Simulation summary

Task: estimate the r2SCAN+rVV10 result for a C atom (in CH3Al; bonded to 3 H and Al) of the adsorbed product of the step O-H* + O-AlMe2* → (O)2AlMe* + CH4 (earlier: AlMe3 monomer binds at O-H and loses Me as CH4) on amorphous SiO2 with a surface OH density of 4.1 nm⁻² (adsorbate coverage of 0.69 per nm²) (remark: one small patch, and a learned potential made the glass; the surface is metastable, as it has a lower form; the product may have lower forms).
Answer: interatomic distance between bonded C and H atoms 1.09 Å, interatomic distance between bonded C and Al atoms 1.92 Å and Δz above the uppermost heavy atom of the adsorbate-free surface 2.0 Å